Sc2PdCuAl4 (space group Amm2); DFT (r2SCAN); electronic DOS in a window of about ±0.4 eV centered on the Fermi energy 0.330 states/eV per atom
La3S4 (space group I-43d), C-for-S substitution (C(S)), 1 of 16 replaced; hybrid DFT (HSE06) (remark: doubtful: the average over energy may be far from the value at the Fermi level itself, and can even change the other way); electronic DOS in a window of about ±0.4 eV centered on the Fermi energy 0.439 states/eV per atom
MnRhP (space group P31m); DFT (r2SCAN); electronic DOS in a window of about ±0.4 eV centered on the Fermi energy 0.432 states/eV per atom; spin polarisation in the vicinity of the Fermi level -34.74 %; maximum atom-resolved spin moment 3.636 μ_B
Hf2S2SeTe (space group P1), P-for-S substitution (P(S)) (site 2 of 4), 1 of 8 replaced; SOGGA11; electronic DOS in a window of about ±0.4 eV centered on the Fermi energy 0.226 states/eV per atom
CaNi5Al7 (space group Imm2), neutral missing Al atom (V(Al)) (next to 8 Al, 1 Ca and 5 Ni), 26-atom simulation cell; DFT (PBEsol); electronic DOS in a window of about ±0.4 eV centered on the Fermi energy 0.508 states/eV per atom
V2WB6 (space group P6/mmm), Mo substituting for V, 1 in 6; r2SCAN-L; electronic DOS in a window of about ±0.4 eV centered on the Fermi energy 0.478 states/eV per atom
Mo2GaC MAX phase (space group P63/mmc), Si-for-C substitution (Si(C)), 1 of 8 replaced; DFT (PBEsol); electronic DOS in a window of about ±0.4 eV centered on the Fermi energy 0.546 states/eV per atom
ZnSnCSe (space group I212121), As substituting for Se, 25% As; DFT (LDA); electronic DOS in a window of about ±0.4 eV centered on the Fermi energy 0.244 states/eV per atom